formula & space group & theory & result \\
\hline
In1 Mg5 Pd6 & #71 & r²SCAN & E$_f$ -0.71 eV per atom \\
Bi2 Ca3 & #164 & r²SCAN with spin–orbit coupling & bandgap (r2SCAN, SOC included) 0.81 eV \\
Cl6 Cr1 Tl2 & #225 & r²SCAN+U+rVV10 & μ_0M_s 0.11 T; spin polarization at the Fermi level 91 % \\
Cu2 Y3 Zn7 & #166 & r²SCAN & ω$_p$ 4.58 eV; RMS Fermi velocity 5.05 ×10⁵ m/s; electrical resistivity times electron MFP 12.7 ×10⁻¹⁶ Ω m²; ω$_p$,min 4.03 eV; largest principal plasma frequency 4.84 eV; resistivity scaling figure of merit ρλ for the best axis 11.6 ×10⁻¹⁶ Ω m² \\